CuAgIn2Sn2Se8 [Imm2]
functional: HSE
energy of mixing from CuInSnSe4 and AgInSnSe4 in the Imma structure: 5.695 meV/atom